Calculated properties

the reaction H2O* → OH* + H* on Rh(111) precovered with 1.9 (MeCp) per nm², 1.57 nm² cell by r2SCAN+rVV10//rev-vdW-DF2 (remark: the same calculation in rev-vdW-DF2 missed its lab check on clean surfaces' barriers; the slab's lower magnetic state isn't used) => activation barrier from the adsorbed reactant 0.72 eV, reverse activation barrier from the separately adsorbed products 0.99 eV, energy of the transition state relative to the gas-phase reactant 0.24 eV
the reaction H2* → 2 H* on Ir(111) precovered with 7.8 CO per nm², 1.03 nm² cell by r2SCAN+rVV10//rev-vdW-DF2 (remark: the same calculation in rev-vdW-DF2 missed its lab check on clean surfaces' barriers; DFT didn't follow the whole path) => activation barrier from the adsorbed reactant 0.05 eV, reverse activation barrier from the separately adsorbed products 1.02 eV, energy of the transition state relative to the gas-phase reactant 0.02 eV